Simulation summary

When the Si$_2$H$_6$ adsorbate on a Ni/Si-terminated NiSi(010) slab (bulk axes b < a < c) is calculated with RPBE//rev-vdW-DF2 (remark: the same calculation in rev-vdW-DF2 missed its lab check on binding energies; an adsorbate has partly split), the harmonic-oscillator adsorption free energy at 10 Pa, 200 °C is 0.78 eV, the harmonic-oscillator adsorption free energy at 10 Pa, 300 °C is 1.05 eV and the harmonic-oscillator adsorption free energy at 10 Pa, 400 °C is 1.32 eV.